First-principles data

O-transfer step from adsorbed MoO(CH2CHCH2) to the Mo(321) surface, MoO(CH2CHCH2)* → Mo(CH2CHCH2)* + O* by RPBE//rev-vdW-DF2 (remark: this method puts whole depositions too far uphill) => ΔrE for separately adsorbed species -0.22 eV
fluorinated silicate glass (SiOF) containing 7 at.% F (Si36F8O68 cell), reaction Si-F + H2 → Si-H + HF of one molecule with one Si-F bond, cleavage of one 1.59 Å bond chosen for a low-lying transition state, the Si under attack having one F neighbor at 1.59 Å and three O at 1.60, 1.60 and 1.62 Å, the leaving F bonded to 1 Si by r2SCAN+rVV10 (remark: this method missed its lab check on reaction energies; the glass is a bond-switching model) => reaction energy (relative to the gas-phase molecule and pristine glass, by-product in the gas phase, negative if exothermic) 1.50 eV
hydroxylated α-cristobalite SiO2(101) with 4.9 single silanols per nm², reaction O-Hf(C5H5)(NMe2)2* + NH3 → O-Hf(C5H5)(NH2)(NMe2)* + HNMe2 (co-reactant's ligand exchange; following O-H* + HfCp(NMe2)3 → O-Hf(C5H5)(NMe2)2* + HNMe2; the grafted Hf is bonded to one O of the surface), 1.63 nm² surface cell by HSE06-D3(BJ)//r2SCAN+rVV10 (remark: not checked against measurements; other bonds change too) => E(separated products) − E(separated reactants) 0.11 eV, energy of the adsorbed products relative to the separated reactants, before desorption -0.30 eV, ΔE_des of the gaseous product 0.40 eV
amorphous Al2O3 with 7.2 OH/nm², reaction PCl3 → PCl2(HO)* + Cl* (in which its P-Cl bond parts, with what it took from the surface in brackets), 1.11 nm² supercell by ωB97M-V//r2SCAN+rVV10 (remark: not checked against measurements; a product has no bond to the surface, and might desorb; one patch of a glass that a learned potential made; the slab has a lower form) => energy of the adsorbed products relative to the separated reactants, with surface annealing -1.41 eV
the reaction Ir(CH2CHCH2)(CO)2* → Ir(CH2CHCH2)(CO)* + CO* on Ir(211) by r2SCAN+rVV10//rev-vdW-DF2 (remark: this method puts whole depositions too far uphill) => ΔrE for separately adsorbed species -0.71 eV
the reaction Rh(chd)* → Rh(cyclo[CH2CHCHCHCHCH])* + H* on Rh(211), chd: 1,3-cyclohexadiene by rev-vdW-DF2 (remark: this method puts whole depositions too far uphill) => ΔrE for separately adsorbed species -0.44 eV
amorphous Si2N2O with surface coverages of 1.7 nm⁻² for NH2, 3.4 nm⁻² for OH and 3.4 nm⁻² for NH, reaction O-H* + SiHCl3 → O-SiHCl2* + HCl, 1.18 nm² supercell by ωB97M-V//r2SCAN+rVV10 (remark: not checked against measurements; its edge-sharing tetrahedra may be unusually reactive; one patch of a glass that a learned potential made; the slab has a lower form) => E(separated products) − E(separated reactants) -0.62 eV
elementary step MoF5* + * → MoF4* + F* on Mo3Si(110) with Si termination by optB88-vdW//rev-vdW-DF2 (remark: this method puts whole depositions too far uphill; a bond is so stretched that an adsorbate may be little more than its pieces) => ΔrE for separately adsorbed species -0.73 eV
(0001) face of 4H-SiC with a single hydrogen atom on every outermost silicon, reaction Si-H* + MoOCl4 → Si-MoOCl3* + HCl, 0.98 nm² supercell by HSE06-D3(BJ)//r2SCAN+rVV10 (remark: not checked against measurements; a structure isn't fully relaxed; its electronic state is in doubt; on the hexagonally stacked one of this polytype's two terraces; the product isn't quite the equation's) => adsorbed-product state energy with respect to the isolated reactants 1.14 eV
otherwise clean Ge(001)-2×1, strained by −3.0% in its plane, reaction H* + H* → H2(g) (recombinative desorption) at neighbouring atoms of two dimers in one row (Ge-H and Ge-H), 2.41 nm² cell by HSE06-D3(BJ)//r2SCAN+rVV10 (remark: not checked against measurements; a state with two lone dangling bonds may have a lower, spin-polarized form) => reaction energy to the separated products 0.72 eV, ΔEr to the adsorbed product state, prior to desorption 0.96 eV
bare W(110) surface, reaction SiH3(NSi2H6) → SiH2(NSi2H6)* + H*, 1.13 nm² supercell by r2SCAN+rVV10 (remark: not checked against measurements) => adsorbed-product state energy with respect to the isolated reactants -7.32 eV
reaction RuO(cymene)* → RuO* + cymene* on Ru(0001), cymene: p-cymene by r2SCAN+rVV10//rev-vdW-DF2 (remark: this method puts whole depositions too far uphill) => ΔrE for separately adsorbed species -0.34 eV
splitting of surface-bound HF into adsorbed fluorine and hydrogen atoms on Si-terminated TaSi2(10-12) by RPBE//rev-vdW-DF2 (remark: not checked against measurements) => ΔrE for separately adsorbed species -1.17 eV
a-Si3N4 slab terminated by NH2 (4.3 nm⁻²) and NH (4.3 nm⁻²), reaction N-H* + Mo(NtBu)2(NMe2)2 → N-Mo(NtBu)(NHtBu)(NMe2)2* (Mo(NtBu)2(NMe2)2 = bis(tert-butylimido)bis(dimethylamido)molybdenum), 2.33 nm² supercell by r2SCAN+rVV10 (remark: not checked against measurements; its edge-sharing tetrahedra may be unusually reactive; one patch of a glass that a learned potential made; the slab has a lower form) => adsorbed-product state energy with respect to the isolated reactants -0.72 eV
reaction SiH2SiH2* → 2 SiH2* on Si-terminated MnP-type RhSi(011) (axes b < a < c) by rev-vdW-DF2 (remark: not checked against measurements) => ΔrE for separately adsorbed species -0.27 eV
cyclo[CH(SiI3)CHCHCHCH]* → cyclo[CH(SiI2)CHCHCHCH]* + I* on the Si-terminated (10-12) surface of NbSi2 by rev-vdW-DF2 (remark: not checked against measurements; a bond is so stretched that an adsorbate may be little more than its pieces) => ΔrE for separately adsorbed species -1.77 eV
surface reaction COOH* → CO* + OH* on the N termination of ε-phase TaN(10-11) by rev-vdW-DF2 (remark: not checked against measurements) => ΔrE for separately adsorbed species -0.96 eV
Si(100)-(2×1) with H-Si-Si-H surface dimers (one H per dimer atom), reaction Si(nPr)(OMe)3 → Si(nPr)(OMe)2* + OMe* (opening one of the surface's Si-Si bonds; Si(nPr)(OMe)3 = trimethoxy(propyl)silane), 1.18 nm² supercell by optB88-vdW//r2SCAN+rVV10 (remark: not checked against measurements) => adsorbed-product state energy with respect to the isolated reactants -0.25 eV
reaction Ti(N(CH3)2)2(NH)* → Ti(N(CH3)2)2* + NH* on N/Ti-terminated TiN(100) by optB88-vdW//rev-vdW-DF2 (remark: this method puts whole depositions too far uphill) => ΔrE for separately adsorbed species 1.93 eV
the reaction CH2OH* → HCHO* + H* on Si-terminated C49-TiSi2(021) (axes a < c < b) by RPBE//rev-vdW-DF2 (remark: not checked against measurements; the surface itself rearranges) => ΔrE for separately adsorbed species -0.30 eV
step in which adsorbed Al(CH3)2ClI and adsorbed ScI2 react to give adsorbed Al(CH3)ClI and adsorbed Sc(CH3)I2 on Al/Sc-terminated Al3Sc(111) by RPBE//rev-vdW-DF2 (remark: this method puts whole depositions too far uphill) => ΔrE for separately adsorbed species -0.32 eV
Al(CH3)3Cl* fragmentation step giving Al(CH3)2Cl* + CH3* on a RhAl(110) slab with an Al/Rh mixed termination by r2SCAN+rVV10//rev-vdW-DF2 (remark: this method puts whole depositions too far uphill; a pose with a barely broken bond is lower) => ΔrE for separately adsorbed species -0.78 eV
reaction Al(CH3)(Cp)* → Al(CH3)* + (Cp)* on Al-terminated θ-CuAl2(001) by RPBE//rev-vdW-DF2 (remark: this method puts whole depositions too far uphill; a bond is so stretched that an adsorbate may be little more than its pieces) => ΔrE for separately adsorbed species -0.34 eV
the reaction Al(Me-amd)Cl* → Al(Me-amd)* + Cl* on Al/Ni-terminated NiAl(110), Me-amd: N,N'-dimethylacetamidinate by optB88-vdW//rev-vdW-DF2 (remark: this method puts whole depositions too far uphill) => ΔrE for separately adsorbed species 0.66 eV